First-principles data

CoPd2Be2 [I4/mmm] | r²SCAN | enthalpy of formation -0.34 eV/atom
BaIr4B4 [#86] | r²SCAN | enthalpy of formation -0.45 eV/atom
RbCoGe2O6 [#15] | r2SCAN+rVV10 | enthalpy of formation -1.69 eV/atom
BaAlSi [#187] | GGA-PBE | enthalpy of formation -0.40 eV/atom
Tl3ScF6 [#12], spin-restricted | r²SCAN | enthalpy of formation -2.87 eV/atom
NH4MoCl4 [#5] | r2SCAN+rVV10 | enthalpy of formation -0.93 eV/atom
Mg6Zr4As5Se5 [#164] | r2SCAN+rVV10 | enthalpy of formation -1.33 eV/atom
Rb2SnO2 [#19] | r²SCAN | enthalpy of formation -1.44 eV/atom
CaTaO2N [P212121] | HSE06+D3 | enthalpy of formation -2.56 eV/atom
PbMg(CO3)2 [#155] | r2SCANh | enthalpy of formation -1.83 eV/atom
PbSeS12 [#8] | GGA-PBE | enthalpy of formation 0.02 eV/atom
RbPr2CuSe4 [#63] | GGA-PBE | enthalpy of formation -1.50 eV/atom
MnFe4F15 [C2/c] | r2SCAN+U | enthalpy of formation -2.66 eV/atom
antifluorite Rb2Te [Fm-3m] | GGA-PBE | enthalpy of formation -1.01 eV/atom
dysprosium iodide [#193] | rev-vdW-DF2 | enthalpy of formation -1.36 eV/atom; vs expt.: DyI3 (R-3): formation enthalpy -607 kJ/mol (298 K)
NaEu2InSe4 [#65] | r2SCAN+rVV10 | enthalpy of formation -1.64 eV/atom
SrAg2Sn2 [#129] | r²SCAN | enthalpy of formation -0.36 eV/atom
YZnInTe3 [#63] | r2SCAN+rVV10 | enthalpy of formation -0.92 eV/atom
3R-TaSe2 [R3m] | r2SCAN+rVV10 | enthalpy of formation -0.94 eV/atom
BaSnTeO6 [#149] | r²SCAN | enthalpy of formation -1.96 eV/atom
Ba2Fe2O5 [Pbam] | r2SCAN+U | enthalpy of formation -2.35 eV/atom
Rb4SbBr [#123] | r2SCAN+rVV10 | enthalpy of formation -0.95 eV/atom
SnVF5 [#46] | r2SCAN+U | enthalpy of formation -2.82 eV/atom
Ca2Cr5O10 [#2] | r2SCAN+U | enthalpy of formation -2.58 eV/atom